Calculated properties

Formula	Symmetry	experiment	Theory	Remark	Result
YIr3Ge2	P6/mmm	-	r2SCAN	-	average partial charge on yttrium by Bader partitioning 1.90 e; average partial charge on iridium by Bader partitioning -0.90 e; average partial charge on germanium by Bader partitioning 0.40 e
Pt2Zn	C2/m, #12	-	r2SCAN	-	reflectance at 450 nm 59 %; reflectance at 550 nm 58 %; reflectance at 633 nm 58 %; reflectance at 650 nm 58 %
CaAlCl5	C2/c, #15	-	r2SCAN+rVV10 shifted to the HSE06 gap	-	principal refractive index at 589 nm (axis close to the bc-plane normal) 1.63; RI at 589 nm (along b) 1.64; refractive index at 7° from [001] at a wavelength of 589 nm 1.66
Hf2Co3Zn2	C2/m, #12	-	r2SCAN	-	Curie temperature 388 K; molecular-field ordering temperature 605 K; θ_CW 578 K; bandwidth of spin-wave excitations 593 meV
LiGeTaO5	C2/c, #15	-	HSE06	-	computed E_g^dir 5.50 eV; computed E_g (with SOC) 5.45 eV; computed smallest direct gap including spin–orbit coupling (SOC) 5.45 eV
C9H11ClN6O2	P2_1, #4	-	r2SCAN+rVV10	-	enthalpy of formation -0.14 eV/atom
CaZn2	P6/mmm	-	r2SCAN	-	zz component of the Ca electric-field-gradient tensor in its principal axis system -0.93 ×10²¹ V/m²; Ca quadrupolar asymmetry parameter η_Q 0.00; magnitude of the Ca quadrupole coupling constant 0.922 MHz; highest Ca NQR frequency 0.198 MHz; zz component of the Zn electric-field-gradient tensor in its principal axis system 7.61 ×10²¹ V/m²; Zn quadrupolar asymmetry parameter η_Q 0.00
C12H8AgAsF6N4S	P-1, #2	-	r2SCAN+rVV10	-	C–H nearest-neighbor distance 1.08 Å; C–N nearest-neighbor distance 1.32 Å; C–S nearest-neighbor distance 1.71 Å; As–F nearest-neighbor distance 1.74 Å; Ag–N nearest-neighbor distance 2.23 Å
ZnMnSe2	R3m, #160	Zn0.5Mn0.5Se (alloy): bulk modulus 55 GPa (ultrasonic); Zn0.5Mn0.5Se (alloy, wurtzite, P63mc): density 4.7869 g/cm³ (X-ray density, X-ray diffraction)	r2SCAN	-	shear modulus μ 21.1 GPa; elastic modulus (E) 56.4 GPa; Poisson ratio (ν) 0.34; density ρ 4.84 g cm⁻³; B 57.8 GPa; universal elastic anisotropy (A_U) 0.79
NiZr4(PO4)6	Pc, #7	-	r2SCAN+U	-	effective density of states in the valence band at 300 K 1.4e+21 cm^-3; ΔE to next VB (same spin) 0.00 eV; depth of the opposite-spin valence-band top below the VBM 0.00 eV
Sr4MgIn2	R-3m, #166	-	r2SCAN	-	magnitude of the In quadrupole coupling constant 27.0 MHz; highest In NQR frequency 4.51 MHz
La6BiO12	R-3, #148	-	r2SCAN	-	V/N 16.6 Å³/atom
Y4Cu3Ga	Pmm2	-	r2SCAN	-	J_s 0.005 T; spin polarization P at the Fermi energy -4 %
Sc2PtSn	P2_1/m, #11	-	r2SCAN	-	enthalpy of formation -1.04 eV/atom
Na2Er2O(BO3)2	P21/c	-	r2SCAN shifted to the HSE06 gap	4f levels left out	threshold energy for direct absorption of 1 per micrometer 6.41 eV; computed absorption edge offset above E_g 0.26 eV; threshold energy for direct absorption of 10 per micrometer 7.46 eV; 589 nm absorption coefficient due to k-conserving transitions 0.00 per μm; ideal PCE at 0.5 μm absorber thickness (direct transitions only) 0.0 %
RbCoNbSe3	P21/m	-	r2SCAN	-	zz component of the Rb electric-field-gradient tensor in its principal axis system -5.00 ×10²¹ V/m²; Rb quadrupolar asymmetry parameter η_Q 0.39; magnitude of the Rb quadrupole coupling constant 16.1 MHz; highest Rb NQR frequency 8.27 MHz; zz component of the Co electric-field-gradient tensor in its principal axis system 4.86 ×10²¹ V/m²; Co quadrupolar asymmetry parameter η_Q 0.87